First-principles data

According to r2SCAN+rVV10, a bilayer of α-In2Se3-type Ga2Se3 (fourfold side up) on α-In2Se3-type Ga2Se3 (fourfold side down) sliding from AbBcA BcAaB to AbBcA CaBbC stacking (sites lettered from the bottom, anions in capitals) (remark: not checked against measurements) has a lattice constant (fixed at the lone layer's) of 3.776 Å, a magnitude of the electrostatic potential step across a lone α-In2Se3-type Ga2Se3 layer on this lattice of 1.285 V and an interlayer binding energy (in AbBcA BcAaB stacking) of 16.99 meV/Å².

According to LDA, a 5-layer stack of MoS2 in AbA CaC BcB CbC BcB stacking (sites lettered from the bottom, anions in capitals) (remark: not checked against measurements) has a lattice constant (fixed at the lone layer's) of 3.120 Å, an electrostatic potential step (vacuum above minus below) of 166.4 mV and an out-of-plane 2D polarization (positive upward) of 1.473 pC/m.

According to optB86b-vdW, a parallel bilayer of MoSe2 sliding from AbA BcB to AbA CaC stacking (under a vertical pressure of 4 GPa, sites lettered from the bottom, anions in capitals) (remark: not checked against measurements) has a lattice constant (fixed at the lone layer's) of 3.291 Å, a change in the electrostatic potential step (vacuum above minus below) of 191.9 mV, a switchable 2D polarization (half the magnitude of the change in the vertical dipole per area) of 0.849 pC/m, a 2D elastic constant C11 of one layer of 116.4 N/m and a 2D elastic constant C12 of one layer of 25.3 N/m.

At the rev-vdW-DF2 level, a parallel bilayer of WS2 sliding from AbA BcB to AbA CaC stacking (under a vertical pressure of 4 GPa, sites lettered from the bottom, anions in capitals) (remark: not checked against measurements) shows a lattice constant (fixed at the lone layer's) of 3.170 Å, a change in the electrostatic potential step (vacuum above minus below) of 226.8 mV, a switchable 2D polarization (half the magnitude of the change in the vertical dipole per area) of 1.004 pC/m, a 2D elastic constant C11 of one layer of 150.3 N/m and a 2D elastic constant C12 of one layer of 31.2 N/m.

At the r2SCAN+rVV10 level, 4L WSe2 with the stacking sequence AbA-CaC-AcA-CaC (sites lettered from the bottom, anions in capitals) shows a lattice constant (fixed at the lone layer's) of 3.303 Å.

At the r2SCAN+rVV10 level, a 5-layer stack of BN in Ab Bc Ab Bc Ab stacking (sites lettered from the bottom, anions in capitals) shows a lattice constant (fixed at the lone layer's) of 2.498 Å, an electrostatic potential step (vacuum above minus below) of 0.0 mV and an out-of-plane 2D polarization (positive upward) of 0.000 pC/m.

At the rev-vdW-DF2 level, a bilayer of α-In2Se3-type Ga2S3 (fourfold side down) on α-In2Se3-type Ga2S3 (fourfold side up) sliding from AcBbA BcCaB to AcBbA CaAbC stacking (sites lettered from the bottom, anions in capitals) (remark: not checked against measurements) shows a lattice constant (fixed at the lone layer's) of 3.616 Å, a change in the electrostatic potential step (vacuum above minus below) of 24.6 mV, a switchable 2D polarization (half the magnitude of the change in the vertical dipole per area) of 0.109 pC/m, a 2D elastic constant C11 of one layer of 101.8 N/m and a 2D elastic constant C12 of one layer of 41.5 N/m.

At the rev-vdW-DF2 level, a stack of WS2, MoS2 and WS2 (bottom to top) in AbA BcB CaC stacking (sites lettered from the bottom, anions in capitals, strained to a common lattice) (remark: not checked against measurements) shows a lattice constant of 3.168 Å, an interlayer binding energy (per interface) of 22.58 meV/Å², an electrostatic potential step (vacuum above minus below) of -124.5 mV and an out-of-plane 2D polarization (positive upward) of -1.102 pC/m.